DFT results

formula	space group	functional	remark	E_form [eV atom⁻¹]
C2 Ge2 Nb1 Si3	P3m1	DFT-r2SCAN	doubtful: it includes the strain energy of another functional's geometry	0.24